Computed values

With DFT (r2SCAN), we obtain for Al on the Si site at the coincidence interface between tetragonal WSi2(110) and Ta-terminated TaN(0001) in the WC structure (substitutional on Si (1.0 Å from the interface plane, one solute per 0.71 nm²), 4:9 commensurate cells, misorientation 0.2°, TaN strains 3.1% and 2.3%) (remark: not checked against measurements; an idealized interface, with no sites tried inside the TaN) a segregation energy relative to a substitutional site in bulk WSi2 (negative = favorable segregation) of -0.18 eV. With DFT (r2SCAN), we obtain for Ru replacing W at the (103)[010] STGB in C11b WSi2 (replacing W at the grain-boundary plane, solute density 1/1.00 nm⁻²) (remark: not checked against measurements) a segregation energy relative to a substitutional site in bulk WSi2 (negative = favorable segregation) of -0.12 eV. Calculations on P-on-Si substitution at the tetragonal-WSi2(110)/3C-SiC(111) coincidence interface, Si-terminated on the SiC side (0.71 nm² of interface per solute atom, surface cell ratio 4:9, relative rotation 0.2°, residual SiC strain -1.7% / -2.5%) with RPBE (remark: not checked against measurements; an idealized interface, with no sites tried inside the SiC) yield an E_seg at the most stable segregation site, relative to a substitutional site in bulk WSi2 (negative if bound) of -1.02 eV. Calculations on Al occupying Si sites at the coincidence-lattice interface of tetragonal WSi2(110) against Ti-terminated TiN(111) (solute replacing the most compressed Si atom, one per 0.71 nm², 4:9 surface-cell coincidence, 0.2° rotation, strain on TiN 1.2% and 0.4%) with DFT (r2SCAN) (remark: not checked against measurements; an idealized interface, with no sites tried inside the TiN) yield a segregation energy relative to a substitutional site in bulk WSi2 (negative = favorable segregation) of 0.49 eV.